formula  space group  case  method  cell volume per atom [Å^3/atom]
NaLi₂BiI₆  R3, no. 146  -  PET-OMat-S (machine-learned potential)  36.8
Ga₄TeSeS₂  Cm, no. 8  -  r²SCAN+D3(BJ)  24.9
In8NP7  P-4m2  -  DFT-PBEsol  23.9
HfRuIrAl  F4̄3m, no. 216  uniaxial strain ε = +2% along [111]  DFT-HSE06  15.2
Mg2SnO4  Cmc21  at 5 GPa  rigid-ion Morse (force field)  10.4
BaSr2MgAg2  I4mm  -  DFT-r2SCAN  33.5
LiTeO₃F  C2/m, no. 12  -  rVV10  14.5
ScCuOTe  P4/nmm, no. 129  -  DFT-r2SCAN  16.9